First-principles data

Q: What does GGA-PBEsol give for Mg2Al4Ti2SO11 (P1) (far pair)?
A: The pairwise interaction energy ΔE_int (positive = repulsive) is -0.182 eV.